DFT results

We ran rev-vdW-DF2//r2SCAN+rVV10 on the reaction H2(g) + CH3* → H* + CH4(g) (exchange with a surface group; the molecule's H atom bonds to the surface group's C atom, and the rest of the molecule stays on the surface) at a surface Ga atom on otherwise clean GaN(11-20) surface (H adsorbed on a neighbouring N atom, 1.14 nm² slab cell) (remark: not checked against measurements) and found that its E_rxn (separated products vs. separated reactants) is 0.23 eV, its ΔE_rxn from the separated reactants to the adsorbed products, prior to desorption is -0.01 eV and its desorption energy of the gaseous product is 0.24 eV.
When the reaction TiNI2* + H* → TiNI* + HI* on N/Ti-terminated TiN(100) is calculated with RPBE//rev-vdW-DF2 (remark: this method puts whole depositions too far uphill), the ΔE_rxn (species adsorbed separately) is 2.11 eV.